First-principles data

Q: What does r2SCAN+U give for CaTi4O8 in P-1?
A: The rms displacement at 298 K (Ca, a) is 0.105 Å, the rms displacement at 298 K (Ca, b) is 0.097 Å, the rms displacement at 298 K (Ca, c) is 0.082 Å, the rms displacement at 298 K (Ti, a) is 0.061 Å, the rms displacement at 298 K (Ti, b) is 0.063 Å and the rms displacement at 298 K (Ti, c) is 0.087 Å.

Task: estimate the r2SCAN+rVV10 result for cesium hexachlorogermanate (Cs2GeCl6) in Fm-3m.
Answer: highest phonon frequency 323 cm-1, highest longitudinal phonon frequency at gamma 323 cm-1, mean phonon frequency 152 cm-1, Debye temperature of the mean phonon frequency 292 K, widest phonon gap 50 cm-1 and zero point energy 28.3 meV/atom

Task: estimate the r2SCAN with spin–orbit coupling result for electrons in Cu2HgGeTe2S2 in Fmm2 (remark: The undoped crystal's own electrons and holes change the coefficient by 10 μV/K or more up to 10¹⁹ per cm³ at 300 K, up to 10¹⁹ at 600 K and up to 10²⁰ at 900 K, and the second set's often at heavier doping and lower temperature too. Those values hang on the overlap, and on giving electrons and holes the same relaxation time. r2SCAN can close a real gap. HSE06 gives these bands a gap of 0.40 eV).
Answer: Seebeck coefficient at 600 K (doping 1e+18 per cm³) -23 μV/K, Seebeck coefficient at 600 K (doping 1e+19 per cm³) -37 μV/K and Seebeck coefficient at 600 K (doping 1e+20 per cm³) -80 μV/K

Task: estimate the r2SCAN+U result for NiMnTi2O6 in R3 (calculated at 300 K).
Answer: frequency below which heat is carried (50%) 76 cm-1 and frequency below which heat is carried (90%) 198 cm-1